formula	symmetry	method	mean atomic volume [Å³ per atom]
MnBeZn2S4	No. 121	PET-OMat-S (machine-learned potential)	19
SrCu	P63/mmc	PBEsol+D3(BJ)	28